* amorphous mixed oxide of indium, gallium and zinc in the atomic proportions 2:2:1, In atom (with a share of the trapped electrons; neighbours O at 2.10, 2.15, 2.21 and 2.53 Å; nearest metal In at 2.83 Å; 4.74 Å from the defect) at interstitial H (charge -1; as a hydroxyl; nearest metals Ga at 2.4 Å, In at 2.6 Å, In at 2.7 Å, In at 3.2 Å and In at 3.2 Å): r²SCAN ΔSCF (remark: not checked against measurements; a learned potential made the glass; metals trap two of the electrons, and in HSE06 such forms are almost never as stable as charge +1; includes a lasting rearrangement of the glass; without the cell's charged background, about 0.2 eV higher per unit of positive charge) ΔBE(In 3d) relative to the In mean in the defect-free film -0.53 eV
* an O vacancy holding one H in amorphous InGaZnO4 of low density (5.53 g/cm³), mean over sites: r2SCAN meta-GGA (remark: a learned potential made the glass; not checked against measurements; the RPA puts such levels lower in energy; some of its traps are shallow in r2SCAN, and may ionise in a larger cell) (+1/-1) level's depth below the conduction band minimum -0.69 eV, E<sub>C</sub> − ε(+1/-1) after any downhill hop in each charge state -0.80 eV
* gas-phase dissociative ionization e⁻ + Mg(OH)(OtBu) → Mg(OH)⁺ + OtBu + 2 e⁻: PBE0-D3(BJ)//ωB97X-D3(BJ) (remark: not checked against measurements) thermochemical threshold at 0 K 11.40 eV
* LuRuB2 (Pnma), r2SCAN structure, axes b < a < c: r2SCAN meta-GGA areal ballistic conductance for transport normal to the (001) plane 0.328 ×10¹⁵ S/m², areal ballistic conductance for transport normal to the (100) plane 0.336 ×10¹⁵ S/m², areal ballistic conductance for transport normal to the (010) plane 0.363 ×10¹⁵ S/m², areal ballistic conductance for transport normal to the (110) plane 0.348 ×10¹⁵ S/m², areal ballistic conductance for transport normal to the (101) plane 0.331 ×10¹⁵ S/m², areal ballistic conductance for transport normal to the (011) plane 0.354 ×10¹⁵ S/m²
* pair of bare Mo(110) and, as its reference, amorphous SiO<sub>2</sub> with 4.1 OH/nm², initial uptake of bis(ethylbenzene)molybdenum after the inhibitor bis(dimethylamino)dimethylsilane (100 Pa; a layer with a one-molecule gap in each cell wherever it stays), 10 Pa precursor partial pressure: transition-state theory on optB88-vdW//r²SCAN+rVV10 (no better than guessing on published processes) (remark: r2SCAN+rVV10 missed its lab check on sticking probabilities; first steps on ideal surfaces, not a film's selectivity; one patch of a glass that a learned potential made; the slab has a lower form; this approach missed its lab check on selectivity; uptake on Mo(110) may be too high; uptake on SiO2 is rough) log10 of the relative uptake rate on Mo(110) versus SiO<sub>2</sub> at 150 °C 21.1, log10 of the relative uptake rate on Mo(110) versus SiO<sub>2</sub> at 250 °C 18.2, log10 of the relative uptake rate on Mo(110) versus SiO<sub>2</sub> at 350 °C 16.6
* unsupported slab model of β-Ga<sub>2</sub>O<sub>3</sub>(001) built from 6 cation layers of the C2/m crystal, indexed with a = 12.2 Å, b = 3.0 Å, c = 5.8 Å, (2×1) slab, each surface with 1 adsorbed NH<sub>3</sub> per 37 Å²: r²SCAN+rVV10 (remark: the same calculation in HSE06 missed its lab check; sensitive to the arrangement of H; the k-mesh can miss a band edge) ionisation energy from the bulk band edge (mean of both faces) 6.70 eV
* fluorinated rutile SnO2(110), with 4.7 terminal F and 4.7 bridging F per nm², etch step *SnF + HF(g) → *SnF-F + H (on 1 O) (HF splitting its H-F bond), simulation box with 1.29 nm² in-plane area: r²SCAN+rVV10 (remark: sensitive to the slab's thickness) vacuum-referenced highest occupied eigenvalue of the slab prior to the step -9.97 eV, vacuum-aligned LUMO level of the starting slab -7.81 eV, dipole change Δμ per cell along the outward surface normal (TS minus starting surface) 0.19 e Å
* IrH* → Ir* + H* on the Si-terminated IrSi(011) surface (b < a < c setting): RPBE//rev-vdW-DF2 (remark: this method puts whole depositions too far uphill) ΔE<sub>rxn</sub> (species adsorbed separately) 0.25 eV
* gas-phase reaction Zr(NHEt)(NMe2)3 → ZrH(NMe2)3 + HN=CHMe: transition-state theory on CCSD(T)//PBE0-D3(BJ) (remark: not checked against measurements; the saddle lies below the separated products) base-10 logarithm of the high-pressure limiting rate constant (in s⁻¹) at 200 °C -5.5, base-10 logarithm of the high-pressure limiting rate constant (in s⁻¹) at 300 °C -2.3, base-10 logarithm of the high-pressure limiting rate constant (in s⁻¹) at 400 °C 0.0
* N at the Rh/SiO<sub>2</sub> coincidence phase boundary, (111) plane of Rh against the O-terminated (0001) plane of α-quartz SiO<sub>2</sub>, 1 solute per 0.81 nm², 13:4 surface unit cell match, twist angle 13.9°, SiO<sub>2</sub> strain -1.5% and -1.5%: RPBE (remark: the same calculation in r2SCAN missed its lab check; an idealized interface, with no sites tried inside the SiO2; the fracture surfaces are metastable; the bare oxygen-rich face may have a lower form) Rice-Wang strengthening energy per solute atom (positive = strengthening, negative = embrittling), solute remaining on the Rh surface -1.25 eV
* Ba4Hf3O10 (I4/mmm): r²SCAN+rVV10 with PBEsol's Born charges and ε∞ static ε<sub>r</sub> (at 0 K) 29.4
* clean RuAl(110), surface Ru atom (bonded to 6 Al and 4 Ru, and to C and O of the adsorbate; 0.1 Å above the adsorbate-free surface's top heavy atom) beside intact adsorbed acetic acid, surface coverage 1.00 nm⁻²: RPBE ΔSCF on r²SCAN+rVV10 geometries (remark: its lab check passed, but had no case like this; its calibration, in a metal, may not carry over) Ru 3d5/2 core-electron binding energy (CEBE) from E<sub>F</sub> on a scale anchored to one measured line 279.13 eV
* β-Ga<sub>2</sub>O<sub>3</sub>:Sb (C2/m) with [Sb] = 3.2×10²¹ cm⁻³ (8.33% of the Ga sites), neutral impurity under periodic boundary conditions, site surrounded by 6 O, site-symmetry group m (C<sub>s</sub>), cell held at the undoped r2SCAN lattice, without spin-orbit coupling: LAK on r²SCAN geometries (remark: not checked against measurements) mean energy of the Sb p level in the conduction band (above the valence band edge) 6.96 eV, bottom of the Sb p level in the conduction band (above the valence band edge) 5.79 eV, top of the Sb p level in the conduction band (above the valence band edge) 8.42 eV, filling of the Sb p level in the conduction band 0.0 %, share on Sb of the Sb p level in the conduction band 32 %
* gas-phase DEA reaction MoCl<sub>3</sub>Br + e⁻ → MoCl<sub>2</sub>Br + Cl⁻: PBE0-D3(BJ)//ωB97X-D3(BJ) (remark: not checked against measurements) thermochemical threshold at 0 K -0.08 eV
* (0001) face of beta-Si<sub>3</sub>N<sub>4</sub> carrying 6.0 NH<sub>2</sub> sites and 6.0 NH sites per nm², loss peak (mostly the N-H stretch of hydrogen-bonded NH2 bonded to two Si; the lower in wavenumber of 2 such) in the infrared difference spectrum (after less before, reacting groups only, field normal to the surface, 20 cm-1 line width) of the step N-MoCl4* + NH3 → N-MoCl3(NH2)* + HCl (earlier: MoCl5 binds at N-H and loses Cl as HCl; one surface proton had also moved), computational cell 1.5 nm² in area: r²SCAN+rVV10 (remark: such values missed their lab check in r2SCAN+rVV10; the product may have lower forms) harmonic frequency ω 2914 cm^-1
* H<sub>2</sub>O adsorbed on NH<sub>2</sub>/NH<sub>3</sub>-terminated AlN(0001), 3 NH<sub>2</sub> and 1 NH<sub>3</sub> per 4 top Al atoms, non-dissociative adsorption, θ = 1.00 nm⁻²: rev-vdW-DF2//r²SCAN+rVV10 (remark: not checked against measurements; the slab has an unscreened polarization field) adsorption energy, defined as E(adsorbate/surface) − E(surface) − E(free adsorbate) -0.31 eV